Calculated properties

Task: estimate the r2SCAN+rVV10 result for monoclinic C4H6O7Sr (P21).
Answer: B/G 1.53, longitudinal sound velocity 4.69 km s⁻¹, shear sound velocity 2.77 km s⁻¹, v_m 3.07 km s⁻¹, Debye temperature 427 K and κ_L,min 1.2 W m⁻¹ K⁻¹

Task: estimate the r2SCAN+rVV10 result for triclinic C24H32CuN4O6 (P-1).
Answer: B/G 2.67, longitudinal sound velocity 3.95 km s⁻¹, shear sound velocity 1.98 km s⁻¹, v_m 2.22 km s⁻¹, Debye temperature 320 K and κ_L,min 1.0 W m⁻¹ K⁻¹

Q: What does r2SCAN+rVV10 give for monoclinic KNdSiS4 (P21)?
A: The B/G is 1.69, the longitudinal sound velocity is 3.91 km s⁻¹, the shear sound velocity is 2.25 km s⁻¹, the v_m is 2.49 km s⁻¹, the Debye temperature is 254 K and the κ_L,min is 0.55 W m⁻¹ K⁻¹.

Q: What does r2SCAN+rVV10 give for C8H5NO6 (C2/c)?
A: The B/G is 2.04, the longitudinal sound velocity is 4.13 km s⁻¹, the shear sound velocity is 2.25 km s⁻¹, the v_m is 2.51 km s⁻¹, the Debye temperature is 342 K and the κ_L,min is 1.0 W m⁻¹ K⁻¹.

Q: What does r2SCAN+rVV10 give for monoclinic Rb2PbThSe4 (P2/m)?
A: The B/G is 1.79, the longitudinal sound velocity is 3.30 km s⁻¹, the shear sound velocity is 1.87 km s⁻¹, the v_m is 2.08 km s⁻¹, the Debye temperature is 193 K and the κ_L,min is 0.38 W m⁻¹ K⁻¹.

Q: What does r2SCAN+rVV10 give for triclinic C14H14CoN2O8 (P-1)?
A: The B/G is 2.31, the longitudinal sound velocity is 4.94 km s⁻¹, the shear sound velocity is 2.59 km s⁻¹, the v_m is 2.90 km s⁻¹, the Debye temperature is 419 K and the κ_L,min is 1.3 W m⁻¹ K⁻¹.

Task: estimate the r2SCAN+rVV10 result for hexagonal Ba4RhCu2Zn (P-6m2) (remark: metallic, and in good metals electrons carry most of the heat).
Answer: B/G 3.56, longitudinal sound velocity 2.32 km s⁻¹, shear sound velocity 1.05 km s⁻¹, v_m 1.18 km s⁻¹, Debye temperature 107 K and κ_L,min 0.23 W m⁻¹ K⁻¹

Task: estimate the r²SCAN result for rhombohedral Sc4Co2CuZn (R-3m) (remark: metallic, and in good metals electrons carry most of the heat).
Answer: B/G 1.84, longitudinal sound velocity 5.42 km s⁻¹, shear sound velocity 3.04 km s⁻¹, v_m 3.39 km s⁻¹, Debye temperature 395 K and κ_L,min 0.98 W m⁻¹ K⁻¹